DFT results

MS-B86bl predicts that the Cd(Pd) defect (site 2 of 3) in Ba2Pd4SbBi3 [C222, orthorhombic] (1 in 12) has an electronic density of states near the Fermi level (within about 0.4 eV) of 0.460 states/eV per atom.
DFT-r2SCAN gives the neutral v(Rh) defect (site 2 of 4) in Rh5Ir3 [Pmm2, orthorhombic] (32-atom cell) an electronic density of states near the Fermi level (within about 0.4 eV) of 1.153 states/eV per atom.
DFT-PBEsol gives Fe3MnN4 [I-42m, tetragonal] an electronic density of states near the Fermi level (within about 0.4 eV) of 0.799 states/eV per atom.
DFT-PBEsol predicts that the neutral v(Al) defect in AlAu3Ba4 [Pmm2, orthorhombic] (32-atom cell) has an electronic density of states near the Fermi level (within about 0.4 eV) of 0.792 states/eV per atom.
DFT-r2SCAN predicts that In4Au6Pd3Cu3 [Fmmm, orthorhombic] (remark: doubtful) has an electronic density of states near the Fermi level (within about 0.4 eV) of 0.332 states/eV per atom.
DFT (LDA) predicts that the Zn(Ga) defect in Ga2CuPt4La [R-3m, rhombohedral] (1 in 8) has an electronic density of states near the Fermi level (within about 0.4 eV) of 0.427 states/eV per atom.
BEEF-vdW predicts that the P(N) defect (site 5 of 5) in Zr3Hf4C2N5 [I4mm, tetragonal] (10% P) has an electronic density of states near the Fermi level (within about 0.4 eV) of 0.284 states/eV per atom.
DFT-r2SCAN gives the neutral v(Sc) defect (next to 6 S) in Sc4SbS3 [P63/mmc, hexagonal] (48-atom cell) an electronic density of states near the Fermi level (within about 0.4 eV) of 0.455 states/eV per atom.
DFT-HSE06 predicts that TiCoGe [Pnma] has an electronic density of states near the Fermi level (within about 0.4 eV) of 0.488 states/eV per atom.
DFT-PBEsol gives the S(N) defect in Ti3GeN2 [P63/mmc, hexagonal] (1 in 16) an electronic density of states near the Fermi level (within about 0.4 eV) of 0.464 states/eV per atom.
r2SCAN+SOC predicts that the neutral v(W) defect (site 3 of 7) in W11NbTa4 [P-4m2, tetragonal] (32-atom cell) has an electronic density of states near the Fermi level (within about 0.4 eV) of 0.553 states/eV per atom.
vdW-DF-C09 predicts that the Ag(Pt) defect in Cu2PtFe [I-4m2, tetragonal] (1 in 8) has an electronic density of states near the Fermi level (within about 0.4 eV) of 0.729 states/eV per atom, a spin polarization near E_F of -59.57 %, a total spin moment per cell of 26.55 Bohr magnetons and a largest single-site spin moment (m_max) of 2.994 Bohr magnetons.